H atom in an interstitial position near the boundary between nitrided SiO2 and 4H-SiC polar faces, nitrided SiO2/4H-SiC(0001) interface 1 (Si face), 3.5 Å into the a-SiO2, bound to 1 O in the +1 charge state and 1 Si in the -1 state
functional: r2SCAN meta-GGA
remark: one site in one model; shallow levels aren't counted; its depth differs with its charge
most stable defect charge state at the valence-band edge of 4H-SiC: 1 e
q at E_F = E_CBM (4H-SiC): -1 e